First-principles data

When monoclinic RbPN2 (C2/c) is calculated with r2SCAN shifted to the HSE06 gap, the long-wavelength refractive index is 1.75, the electronic dielectric constant is 3.07, the index of refraction at 589 nm is 1.77, the optical birefringence (λ → ∞) is 0.127, the Δn at 589 nm is 0.133 and the constringence is 49.

We ran r2SCAN+rVV10 shifted to the HSE06 gap on monoclinic K3NaNp2Te6 (C2/m) and found that its long-wavelength refractive index is 2.52, its electronic dielectric constant is 6.34, its index of refraction at 589 nm is 3.07, its optical birefringence (λ → ∞) is 0.236, its Δn at 589 nm is 0.665 and its photon energy at which the direct absorption coefficient reaches 1 μm⁻¹ is 1.75 eV.

We ran r2SCAN shifted to the HSE06 gap on hexagonal Rb3Ta3O6(BO3)2 (P-62m) and found that its long-wavelength refractive index is 1.94, its electronic dielectric constant is 3.75, its index of refraction at 589 nm is 1.98, its optical birefringence (λ → ∞) is 0.027, its Δn at 589 nm is 0.033 and its constringence is 30.

When tetragonal Rb5CuO2Te (P4/mmm) is calculated with r2SCAN+rVV10 shifted to the HSE06 gap, the long-wavelength refractive index is 1.80, the electronic dielectric constant is 3.25, the index of refraction at 589 nm is 1.88, the optical birefringence (λ → ∞) is 0.037, the Δn at 589 nm is 0.054 and the photon energy at which the direct absorption coefficient reaches 1 μm⁻¹ is 2.72 eV.

We ran r2SCAN shifted to the HSE06 gap on cubic KSr4Sb3O12 (Im-3m) and found that its long-wavelength refractive index is 1.87, its electronic dielectric constant is 3.52, its index of refraction at 589 nm is 1.91, its constringence is 40, its photon energy at which the direct absorption coefficient reaches 1 μm⁻¹ is 5.03 eV and its calculated blueshift of the absorption onset from the bandgap is 0.84 eV.

When monoclinic LiFeAs2O7 (C2) is calculated with r2SCAN+U shifted to the HSE06 gap, the long-wavelength refractive index is 1.85, the electronic dielectric constant is 3.42, the index of refraction at 589 nm is 1.89, the optical birefringence (λ → ∞) is 0.055, the Δn at 589 nm is 0.059 and the constringence is 27.

We ran r2SCAN shifted to the HSE06 gap on trigonal RaBPO5 (P3221) and found that its long-wavelength refractive index is 1.66, its electronic dielectric constant is 2.74, its index of refraction at 589 nm is 1.67, its optical birefringence (λ → ∞) is 0.016, its Δn at 589 nm is 0.017 and its constringence is 85.

We ran r2SCAN shifted to the HSE06 gap on PdV2O6 (C2/c) and found that its long-wavelength refractive index is 2.37, its electronic dielectric constant is 5.62, its index of refraction at 589 nm is 2.58, its optical birefringence (λ → ∞) is 0.408, its Δn at 589 nm is 0.536 and its photon energy at which the direct absorption coefficient reaches 1 μm⁻¹ is 2.57 eV.

We ran r2SCAN+rVV10 shifted to the HSE06 gap on tetragonal Cu2WTe4 (P-42m) and found that its long-wavelength refractive index is 3.23, its electronic dielectric constant is 10.4, its index of refraction at 589 nm is 4.56, its optical birefringence (λ → ∞) is 0.141, its Δn at 589 nm is 0.446 and its photon energy at which the direct absorption coefficient reaches 1 μm⁻¹ is 1.56 eV.

We ran r2SCAN shifted to the HSE06 gap on rhombohedral CsRbAl2F8 (R-3) and found that its long-wavelength refractive index is 1.35, its electronic dielectric constant is 1.83, its index of refraction at 589 nm is 1.36, its optical birefringence (λ → ∞) is 0.006, its Δn at 589 nm is 0.006 and its constringence is 110.

We ran r2SCAN+rVV10 shifted to the HSE06 gap on FeC6N6H4 (P21/c) and found that its long-wavelength refractive index is 1.71, its electronic dielectric constant is 2.94, its index of refraction at 589 nm is 1.74, its optical birefringence (λ → ∞) is 0.044, its Δn at 589 nm is 0.046 and its constringence is 36.

We ran r2SCAN+rVV10 shifted to the HSE06 gap on Fr2NiPo2 (Immm) and found that its long-wavelength refractive index is 2.73, its electronic dielectric constant is 7.45, its index of refraction at 589 nm is 4.32, its optical birefringence (λ → ∞) is 0.786, its Δn at 589 nm is 3.709 and its photon energy at which the direct absorption coefficient reaches 1 μm⁻¹ is 1.65 eV.

We ran r2SCAN+rVV10 shifted to the HSE06 gap on monoclinic KTlGeS3 (C2/m) and found that its long-wavelength refractive index is 2.32, its electronic dielectric constant is 5.37, its index of refraction at 589 nm is 2.47, its optical birefringence (λ → ∞) is 0.159, its Δn at 589 nm is 0.188 and its photon energy at which the direct absorption coefficient reaches 1 μm⁻¹ is 2.99 eV.

When triclinic C8H12CuN18O6 (P-1) is calculated with r2SCAN+rVV10 shifted to the HSE06 gap, the long-wavelength refractive index is 1.66, the electronic dielectric constant is 2.76, the index of refraction at 589 nm is 1.68, the optical birefringence (λ → ∞) is 0.181, the Δn at 589 nm is 0.189 and the constringence is 55.

When monoclinic K4GeO4 (potassium orthogermanate) (P21/c) is calculated with r2SCAN shifted to the HSE06 gap, the long-wavelength refractive index is 1.61, the electronic dielectric constant is 2.59, the index of refraction at 589 nm is 1.63, the optical birefringence (λ → ∞) is 0.011, the Δn at 589 nm is 0.012 and the constringence is 41.

We ran r2SCAN shifted to the HSE06 gap on RaCuTe2O7 (Ama2) and found that its long-wavelength refractive index is 1.98, its electronic dielectric constant is 3.93, its index of refraction at 589 nm is 2.03, its optical birefringence (λ → ∞) is 0.163, its Δn at 589 nm is 0.203 and its constringence is 25.

When triclinic KRu(PO4)2 (P-1) is calculated with r2SCAN shifted to the HSE06 gap, the long-wavelength refractive index is 2.10, the electronic dielectric constant is 4.43, the index of refraction at 589 nm is 2.54, the optical birefringence (λ → ∞) is 0.171, the Δn at 589 nm is 0.538 and the photon energy at which the direct absorption coefficient reaches 1 μm⁻¹ is 2.18 eV.

We ran r2SCAN+rVV10 shifted to the HSE06 gap on orthorhombic KNb2PS10 (Pca21) and found that its long-wavelength refractive index is 2.45, its electronic dielectric constant is 6.01, its index of refraction at 589 nm is 2.62, its optical birefringence (λ → ∞) is 0.242, its Δn at 589 nm is 0.365 and its photon energy at which the direct absorption coefficient reaches 1 μm⁻¹ is 2.45 eV.

We ran r2SCAN+rVV10 shifted to the HSE06 gap on HgBrCl (P21/m) and found that its long-wavelength refractive index is 2.00, its electronic dielectric constant is 4.00, its index of refraction at 589 nm is 2.06, its optical birefringence (λ → ∞) is 0.332, its Δn at 589 nm is 0.368 and its constringence is 22.

We ran r2SCAN shifted to the HSE06 gap on orthorhombic Sr2ThH8 (Immm) and found that its long-wavelength refractive index is 2.24, its electronic dielectric constant is 5.01, its index of refraction at 589 nm is 2.37, its optical birefringence (λ → ∞) is 0.114, its Δn at 589 nm is 0.171 and its photon energy at which the direct absorption coefficient reaches 1 μm⁻¹ is 3.28 eV.

We ran r2SCAN+rVV10 shifted to the HSE06 gap on rhombohedral CaPuCl6 (R-3) and found that its long-wavelength refractive index is 1.82, its electronic dielectric constant is 3.31, its index of refraction at 589 nm is 1.87, its optical birefringence (λ → ∞) is 0.041, its Δn at 589 nm is 0.057 and its constringence is 18.

When monoclinic Ba2PaAs3 (C2/m) is calculated with r2SCAN+rVV10 shifted to the HSE06 gap, the long-wavelength refractive index is 3.34, the electronic dielectric constant is 11.1, the index of refraction at 589 nm is 3.14, the optical birefringence (λ → ∞) is 0.157, the Δn at 589 nm is 0.202 and the photon energy at which the direct absorption coefficient reaches 1 μm⁻¹ is 1.28 eV.

When C16H15CdClN2O2S (P-1) is calculated with r2SCAN+rVV10 shifted to the HSE06 gap, the long-wavelength refractive index is 1.89, the electronic dielectric constant is 3.56, the index of refraction at 589 nm is 2.03, the optical birefringence (λ → ∞) is 0.580, the Δn at 589 nm is 0.790 and the photon energy at which the direct absorption coefficient reaches 1 μm⁻¹ is 2.69 eV.

When triclinic C10H16N2O8Pd (P1) is calculated with r2SCAN+rVV10 shifted to the HSE06 gap, the long-wavelength refractive index is 1.68, the electronic dielectric constant is 2.83, the index of refraction at 589 nm is 1.70, the optical birefringence (λ → ∞) is 0.167, the Δn at 589 nm is 0.183 and the constringence is 47.